Calculated properties

## fluorinated β-Ga₂O₃(010) with 2.9 terminal F and 8.7 μ-F per nm², surface Ga atom (bonded to 2 O and 2 F, and to Cl of the adsorbate; 1.2 Å below the adsorbate-free surface's top heavy atom; one of 2 alike) beside reacted SiMe3Cl (split into C3H9Si (on F) and Cl (on Ga)), surface coverage 0.73 nm⁻²
r2SCAN+rVV10 results
remark: the surface is metastable, as it has a lower form; other products may be lower
min. Ga-O bond distance: 1.84 Å
longest Ga–O bond length: 1.85 Å
min. Ga-F bond distance: 1.96 Å
longest Ga–F bond length: 1.97 Å
d(Ga–Cl_ads): 2.36 Å